{"compound": "HfInF5", "space_group": "P21/c, no. 14", "method": "r²SCAN shifted to the HSE06 gap", "refractive index at 589 nm (nearly perpendicular to the bc plane)": 1.79, "refractive index at 589 nm (at 4° from c)": 1.87, "refractive index at 589 nm (along b)": 1.89}
{"compound": "Zr4AlN2S", "space_group": "P-6m2, no. 187", "method": "r2SCAN", "states at the Fermi level [per eV per atom]": 0.34}
{"compound": "MgVBr4", "space_group": "P2/m", "method": "r²SCAN+U+rVV10", "mean Bader basin volume (Mg) [Å³]": 5.8, "mean Bader basin volume (V) [Å³]": 12.2, "mean Bader basin volume (Br) [Å³]": 34.5}
{"compound": "EuKPS4", "space_group": "P21/m, no. 11", "method": "HSE06", "calculated band gap [eV]": 2.14}
{"compound": "CoPmLi2H8", "space_group": "P-3m1, no. 164", "method": "r²SCAN shifted to the HSE06 gap", "refractive index at 589 nm (across c)": 2.49, "refractive index at 589 nm (along c)": 2.48}
{"compound": "PtRbCsSe2", "space_group": "Imm2, no. 44", "method": "HSE06", "calculated band gap [eV]": 2.02}
{"compound": "MoTl2KCl6", "space_group": "R-3m, no. 166", "method": "r²SCAN+U+rVV10", "net moment [μB/atom]": 0.00}
{"compound": "ZrY2CaAs4", "space_group": "P2/m, no. 10", "method": "r2SCAN", "interband ε2 (0.5 eV)": 6.7, "interband ε2 (0.75 eV)": 2.4, "interband ε2 (1 eV)": 9.8, "interband ε2 (1.25 eV)": 15, "interband ε2 (1.5 eV)": 13, "interband ε2 (2 eV)": 12}